First-principles data

Calculations on hexagonal TaMo₃S₈ (P6̄m2) (under biaxial strain of -1.5% in the (0001) plane, other dimensions fixed) with r2SCAN+D3(BJ) yield a mean distance to the nearest neighbour of 2.405 Å, a shortest distance from Ta to its first shell of neighbours of 2.429 Å and a longest distance from Ta to its first shell of neighbours of 2.429 Å.

Calculations on a 2D sheet of Fe₂PCl with GGA-PBEsol (remark: doubtful) yield a mean distance to the nearest neighbour of 2.295 Å and a shortest distance from Fe to its first shell of neighbours of 2.265 Å.

With rev-vdW-DF2, we obtain for tolbachite (copper(II) chloride) (shear strain of +1.5% between the [100] and [010] directions) a mean distance to the nearest neighbour of 2.285 Å, a shortest distance from Cu to its first shell of neighbours of 2.285 Å and a longest distance from Cu to its first shell of neighbours of 2.289 Å.

With GGA-PBEsol, we obtain for cubic Si₇C (P4̄3m) (at the lattice parameters of Ge₇C) a mean distance to the nearest neighbour of 2.228 Å and a mean distance from the Si site to its first shell of neighbours of 2.346 Å.

Calculations on orthorhombic MnGe₃S₂Se₂ (Imm2) (under biaxial strain of +3% in the (001) plane, other dimensions fixed) with GGA-PBE yield a mean distance to the nearest neighbour of 2.608 Å, a shortest distance from Mn to its first shell of neighbours of 2.506 Å and a longest distance from Mn to its first shell of neighbours of 2.852 Å.

With rev-vdW-DF2, we obtain for hexagonal CdSnTeSe (P6̄m2) (at the lattice parameters of CdGeTeSe) a mean distance to the nearest neighbour of 2.770 Å and a mean distance from the Sn site to its 4 nearest neighbours of 2.855 Å.

With GGA-PBE, we obtain for trigonal EuAl₂Si₂ (P3̄m1) (uniaxial [0001] strain of +1.5%, laterally clamped) a mean distance to the nearest neighbour of 2.634 Å, a shortest distance from Al to its first shell of neighbours of 2.525 Å and a longest distance from Al to its first shell of neighbours of 2.601 Å.

Calculations on Co9Ag2Cu (Pm) (+3% shear strain between [100] and [010]) with GGA-PBEsol yield a mean distance to the nearest neighbour of 2.412 Å, a shortest distance from Cu to its first shell of neighbours of 2.425 Å and a longest distance from Cu to its first shell of neighbours of 2.820 Å.

With GGA-PBEsol, we obtain for FePdAs2Se2 (P21) (+4.5% shear strain between [100] and [010]) a mean distance to the nearest neighbour of 2.349 Å, a shortest distance from Se to its first shell of neighbours of 2.319 Å and a longest distance from Se to its first shell of neighbours of 2.584 Å.

Calculations on LiSbO2 (P4mm) (+1.6% uniaxial strain along [110], other dimensions held) with rev-vdW-DF2 yield a mean distance to the nearest neighbour of 2.007 Å, a shortest distance from Sb to its first shell of neighbours of 2.116 Å and a longest distance from Sb to its first shell of neighbours of 2.116 Å.

Calculations on tetrataenite (FeNi) (under biaxial strain of +2% in the (001) plane, other dimensions fixed) with GGA-PBEsol yield a mean distance to the nearest neighbour of 2.507 Å, a shortest distance from Fe to its first shell of neighbours of 2.507 Å and a longest distance from Fe to its first shell of neighbours of 2.523 Å.

Calculations on monoclinic nickel phosphorus trisulfide (C2/m) (uniaxial [100] strain of +1%, laterally clamped) with PBE+D3(BJ) yield a mean distance to the nearest neighbour of 2.116 Å, a shortest distance from S to its first shell of neighbours of 2.041 Å and a longest distance from S to its first shell of neighbours of 2.047 Å.